Calculated properties

| compound | space group | case | method | remark | result |
|---|---|---|---|---|---|
| monoclinic Zr5Ti3Cd4Au4 | Pm, monoclinic | - | DFT (r2SCAN) | - | calculated band gap 0.00 eV |
| rhombohedral Ca2Pd6Si | R-3m, rhombohedral | (0001) face, 20.2 Å film | PET-OMat-S (machine-learned potential) | doubtful | surface energy 1.02 J/m2 |
| tetragonal Y3ZrRh4 | P4/mmm, tetragonal | neutral vacant rhodium site (VRh) (8-fold site), 32-atom cell, from the pure elements | PET-OMat-S (machine-learned potential) | - | formation energy 1.73 eV |
| orthorhombic ordered PbS0.75Se0.25 | Pmmn, orthorhombic | (001) face, 16.8 Å film | MS0 | - | calculated smallest direct gap 1.164 eV |
| orthorhombic Co2PtNi3 | Amm2, orthorhombic | - | PET-OMat-S (machine-learned potential) | - | shear modulus (Hill average) 81.38 GPa; Young's modulus (Hill average) 213.3 GPa; Poisson's ratio (Hill average) 0.310; longitudinal speed of sound in a polycrystal 5.074 km/s; transverse speed of sound in a polycrystal 2.660 km/s; elastic Debye temperature 389.4 K |
| tetragonal Ca4Sn2N | I41/amd, tetragonal | - | DFT (r2SCAN) | - | density of states within about 0.4 eV of the Fermi level 0.459 states/eV per atom |
| monoclinic ZrPdGe | P21/m, monoclinic | neutral palladium-on-zirconium antisite defect (PdZr) (next to 5 Ge, 6 Pd and 4 Zr), 36-atom cell | optB88-vdW | - | density of states within about 0.4 eV of the Fermi level 0.406 states/eV per atom |
| orthorhombic Hf2TiPt2NiAl3 | Amm2, orthorhombic | - | WC | - | density of states within about 0.4 eV of the Fermi level 0.471 states/eV per atom |
| tetragonal HfPdCu | I4mm, tetragonal | - | PET-MAD-S 1.6 (machine-learned potential) | - | formation energy -0.50 eV/atom |
| tetragonal Sc2RuSn | P4/mmm, tetragonal | - | DFT-LDA | - | mean Fermi velocity 4.881 10⁵ m/s |
| hexagonal La5Sn3Cl | P63/mcm, hexagonal | neutral vacant tin site (VSn), 36-atom cell, from the pure elements | hybrid DFT (HSE06) | doubtful: it includes the strain energy of another functional's geometry | formation energy 3.43 eV |
| cubic SiC2N4 | Pn-3m, cubic | silver incorporated on the silicon sublattice (AgSi), 1 in 4 | DFT (r2SCAN) | - | net spin moment of the cell 1 μB; largest spin moment on one atom 0.081 μB |
| RaGa2Br6 | - | neutral vacant radium site (VRa) in a sheet, 36-atom cell | DFT (PBEsol) | - | electron affinity 6.24 eV |
| tetragonal Fe2Co5Ni | I4/mmm, tetragonal | neutral nickel-on-cobalt antisite defect (NiCo) (next to 8 Co and 4 Fe), 32-atom cell, from the pure elements | TM | doubtful: it includes the strain energy of another functional's geometry | formation energy -0.15 eV |
| MgAl6HfN8 | C2/m | - | DFT (r2SCAN) | - | lattice constant a 19.22 Å; lattice constant b 2.943 Å; lattice constant c 5.057 Å |
| tetragonal Rh2Ni2AsP | P4mm, tetragonal | neutral vacant arsenic site (VAs), 24-atom cell | hybrid DFT (HSE06) | doubtful: the average over energy may be far from the value at the Fermi level itself, and can even change the other way | density of states within about 0.4 eV of the Fermi level 0.465 states/eV per atom |
| HgGeTe | P3m1 | Ga substituting for Hg, 11.1% Ga | r2SCAN+rVV10 | - | lattice constant a 4.143 Å; lattice constant c 5.382 Å; change in volume per atom -1.308 % |
| RhCu5 | - | (010) film, about 7 Å thick | HSE12s | - | work function 4.50 eV |
| Ca5CoO6 | C2/m | neutral Ca interstitial, 36-atom cell | GW (G0W0 from r2SCAN) | doubtful | calculated widest gap near the Fermi level 2.199 eV |
| InGa2AlP4 | Amm2 | neutral Al-on-In antisite (site 1 of 2), 32-atom cell | hybrid DFT (HSE06) | - | calculated widest gap near the Fermi level 2.213 eV; calculated gap between filled and empty levels 2.213 eV |
| 6R-TaSe2 | - | - | BEEF-vdW | - | density of states within about 0.4 eV of the Fermi level 0.554 states/eV per atom |
| triclinic Ge4Se5O3 | P1, triclinic | - | hybrid DFT (HSE06) | - | calculated band gap 2.56 eV |
| 3R-LiTiS2 | R-3m | neutral Li-on-Ti antisite, 52-atom cell | mTASK | - | density of states within about 0.4 eV of the Fermi level 0.399 states/eV per atom |
| monoclinic Sc6Se5S | C2/m, monoclinic | neutral vacant scandium site (VSc) (site 2 of 2), 36-atom cell, from the pure elements | MACE-MPA-0 (machine-learned potential) | - | formation energy 0.75 eV |
| Rb2PdF3Br | Amm2 | (110) surface, 9.0 Å film | HISS | doubtful: the cells may differ in a second way, such as a distortion that only some of them made, so their differences needn't come from the stated change | calculated smallest direct gap 3.999 eV |
| HfTeSe4 | C2/m | sheet, 3 layers | optB88-vdW | - | ionization energy 5.73 eV |
| tetragonal Zr4NbC5 | I4/mmm, tetragonal | tungsten incorporated on the zirconium sublattice (WZr) (site 2 of 2), 12.5% W | DFT (r2SCAN) | - | density of states within about 0.4 eV of the Fermi level 0.267 states/eV per atom |
| trigonal Ti2TaRu6Al3 | P-3m1, trigonal | neutral vacant aluminum site (VAl) (site 1 of 2), 36-atom cell | DFT (r2SCAN) | - | mean outward shift of the defect site's first shell of neighbours -0.033 Å; largest shift of a host atom 0.043 Å |
| tetragonal Pd5AgSi | P4/mmm, tetragonal | platinum incorporated on the palladium sublattice (PtPd) (12-fold site), 1 in 20 | hybrid DFT (HSE06) | - | density of states within about 0.4 eV of the Fermi level 0.284 states/eV per atom |
| orthorhombic Ni5AgAu2In16 | I222, orthorhombic | - | SevenNet-l3i5 (machine-learned potential) | - | volume 20.4 Å³/atom |
| orthorhombic MnCo5Ga6 | Immm, orthorhombic | neutral manganese-on-cobalt antisite defect (MnCo) (site 1 of 3), 24-atom cell, from the pure elements | PET-OMat-S (machine-learned potential) | - | formation energy 0.56 eV |
| rhombohedral Zr3C2 | R-3m, rhombohedral | (11-20) face, 5.0 Å film | r2SCAN+SOC | - | surface energy 2.68 J/m2 |